DFT results

Formula & Symmetry & Case & Functional & Remark & Ideal strength under uniaxial strain (first maximum of the true stress) [GPa] & Engineering strain at the peak of the tensile stress–strain curve [%] \\
\hline
tetragonal titanium aluminide & P4/mmm, No. 123 & L1_0 structure, uniaxial strain normal to (100), lateral lattice fixed & RPBE & not checked against measurements; in r2SCAN an instability sets in before the peak & 21.3 & 27 \\
cubic rhodium & Fm$\bar{3}$m, No. 225 & strained along the (110) plane normal, no lateral cell relaxation & RPBE & not checked against measurements; in r2SCAN an instability sets in before the peak & 30.5 & 45 \\